Simulation summary

a-HfO2 (6.7 OH/nm²), reaction O-[C3H9Si]* + GaMe3 → O-GaMe2* + [C3H9Si]Me (GaMe3 = trimethylgallium) at a full inhibitor layer of (dimethylamino)trimethylsilane (bound by SiMe3(NMe2) + H* → SiC3H9* + C2H7N; 2.5 per nm²), simulation cell cross-section 1.19 nm² by HSE06-D3(BJ)//r2SCAN+rVV10 (remark: not checked against measurements; one patch of a glass that a learned potential made) -> E_TS − E(separated reactants) 1.73 eV, reaction barrier from the adsorbed state 2.60 eV, reaction energy to the adsorbed products, relative to the separated reactants -0.38 eV, ΔE_r for non-interacting reactants going to non-interacting products 0.23 eV
pristine W(110), reaction SiH(NMe2)3 → Si(NMe2)3* + H* (SiH(NMe2)3 = tris(dimethylamino)silane) at a full inhibitor layer of butanethiol (bound by BuSH → C4H9S* + ½ H2; 6.1 per nm²), less one molecule per cell,, simulation cell cross-section 1.48 nm² by r2SCAN+rVV10 (remark: not checked against measurements; from a constrained structure, not a true saddle; the inhibitors move aside, over an unknown barrier; the reference layer relaxed to a lower form) -> E_TS − E(separated reactants) 3.38 eV, reaction barrier from the adsorbed state 3.91 eV
O-precovered Ru(0001) (θ = 0.25 ML, hcp hollows, 2×2 structure), reaction Ru(tmm)(CO)3 → C7H5O3Ru* + H* (by C-H scission, on the surface's metal atoms; Ru(tmm)(CO)3 = tricarbonyl(trimethylenemethane)ruthenium) at a full inhibitor layer of (dimethylamino)trimethylsilane (bound by SiMe3(NMe2) → SiC3H9* + C2H6N*; 1.1 per nm²), simulation cell cross-section 1.76 nm² by optB88-vdW//r2SCAN+rVV10 (remark: not checked against measurements; the inhibitors move aside, over an unknown barrier) -> E_TS − E(separated reactants) -0.63 eV, reaction barrier from the adsorbed state 0.74 eV, shift of the transition-state energy by the inhibitor, inhibited less uninhibited surface, each at its best site 0.73 eV
TiN (100), bare, reaction [C2H2N3]* + Mo(CO)6 → [C2H2N3]Mo(CO)5* + CO at a full inhibitor layer of 1,2,4-triazole (bound by triazole → C2H2N3* + ½ H2; 5.6 per nm²), less one molecule per cell,, simulation cell cross-section 1.78 nm² by optB88-vdW//r2SCAN+rVV10 (remark: not checked against measurements; from a constrained structure, not a true saddle) -> E_TS − E(separated reactants) 0.52 eV, reaction barrier from the adsorbed state 1.50 eV
a-SiO2 (4.1 OH/nm²), reaction O-[C3H9Si]* + Si(OH)(OtBu)3 → O-Si(OtBu)3* + [C3H9Si]OH (Si(OH)(OtBu)3 = tris(tert-butoxy)(hydroxy)silane) at a full inhibitor layer of (dimethylamino)trimethylsilane (bound by SiMe3(NMe2) + H* → SiC3H9* + C2H7N; 2.8 per nm²), less one molecule per cell,, simulation cell cross-section 1.45 nm² by HSE06-D3(BJ)//r2SCAN+rVV10 (remark: not checked against measurements; a higher saddle may lie on the way; one patch of a glass that a learned potential made; the slab has a lower form) -> E_TS − E(separated reactants) 2.56 eV, reaction barrier from the adsorbed state 3.57 eV
pristine Cu(111), reaction Ru(chd)(CO)3 → Ru(chd)(CO)2* + CO* (Ru(chd)(CO)3 = tricarbonyl(1,3-cyclohexadiene)ruthenium) at a full inhibitor layer of acetic acid (bound by AcOH → C2H3O2* + ½ H2; 6.7 per nm²), less one molecule per cell,, simulation cell cross-section 1.48 nm² by optB88-vdW//r2SCAN+rVV10 (remark: not checked against measurements; an unconfirmed saddle) -> E_TS − E(separated reactants) 0.89 eV, reaction barrier from the adsorbed state 1.68 eV, shift of the transition-state energy by the inhibitor, inhibited less uninhibited surface, each at its best site 1.38 eV
a-Al2O3 with 7.2 F/nm², reaction F* + Hf(NEtMe)4 → NEtMe* + HfF(NEtMe)3 (Hf(NEtMe)4 = tetrakis(ethylmethylamido)hafnium), simulation cell cross-section 2.22 nm² by HSE06-D3(BJ)//r2SCAN+rVV10 (remark: r2SCAN+rVV10 missed its lab check on barriers; a lower path may exist; one patch of a glass that a learned potential made; the saddle may be that of another motion; the slab has a lower form) -> E_TS − E(separated reactants) -0.42 eV
hydroxylated monoclinic ZrO2(-111), with 4.5 bridging OH per nm², carrying the product of O-H* + Ru(EtCp)(NC4H4) → O-Ru(EtCp)* + pyrrole, reaction Ru(EtCp)* + H2 → RuH(EtCp)* + H* (with that H on an atom that held the fragment), simulation cell cross-section 1.33 nm² by rev-vdW-DF2//r2SCAN+rVV10 (remark: not checked against measurements; a barrierless path may exist; the precursor's own reaction is doubtful) -> E_TS − E(separated reactants) 0.50 eV